{"compound": "In(101) on Al-ended Ti3AlC2(0001) (312 MAX structure)", "method": "r2SCAN+rVV10", "work of separation [J/m²]": 1.56, "work of adhesion (at most twice the metal's surface energy) [J/m²]": 1.03, "contact angle [degrees]": 0, "spacing [Å]": 2.56}
{"compound": "BeTe(001) with a Ni overlayer", "method": "DFT-r2SCAN", "interface energy [J/m²]": 1.34}
{"compound": "YSb(100)/AgGaSe2(101)", "method": "r2SCAN+rVV10", "remark": "this method failed a lab check: work of separation", "work of separation [J/m²]": 0.689}
{"compound": "CuBS2(101)/CaTiO3(100) junction", "method": "r2SCAN+rVV10 with HSE06 band edges", "valence offset (film less substrate) [eV]": 2.71, "conduction offset (film less substrate) [eV]": 1.52}
{"compound": "CuInSe2(110)/InP(110)", "method": "r2SCAN+rVV10", "work of separation [J/m²]": 1.37, "shortest distance across [Å]": 2.23, "interface dipole [eV]": 0.161}
{"compound": "I-42m Cu2ZnSiTe4(103) on I-42d CuInSe2(103), fit 2", "method": "r2SCAN+rVV10 with HSE06 band edges", "valence offset (film less substrate) [eV]": 0.458, "conduction offset (film less substrate) [eV]": 0.595}
{"compound": "amorphous SiO2–HfO2 dielectric stack incorporating a layer of Yb–Ba–O with cation fractions of 75% Yb and 25% Ba", "method": "DFT-r2SCAN", "remark": "a learned potential made the glass", "threshold shift [V]": -0.688, "added thickness [Å]": 2.66, "energy per cation from its crystalline oxide [eV]": -0.295}
{"compound": "P4/nmm CaHCl(001) on R-3m Bi2Te2Se(0001)", "method": "r2SCAN+rVV10 with HSE06 band edges", "valence offset (film less substrate) [eV]": -1.65, "conduction offset (film less substrate) [eV]": 2.97}
{"compound": "Sc(0001) on LiCl(001) (rock salt structure)", "method": "r2SCAN+rVV10", "remark": "this method failed a lab check: a work of adhesion's change between two substrates", "work of separation [J/m²]": 0.450, "work of adhesion (at most twice the metal's surface energy) [J/m²]": 0.452, "contact angle [degrees]": 134}
{"compound": "InGaAl2O6", "space_group": "C2/c", "method": "DFT-r2SCAN", "density [g/cm³]": 4.79, "energy above competing phases [meV/atom]": 104, "cohesive energy [eV/atom]": 5.48}
{"compound": "AgMg(110)/BeO(10−10) stack", "method": "r2SCAN+rVV10", "spacing [Å]": 2.27}
{"compound": "BaO8Si2U", "space_group": "No. 63", "method": "DFT-r2SCAN", "smallest cell that fits Si(001) within 2% [Å²]": 89, "strain at the best simple match to Si(001) [%]": 4.4}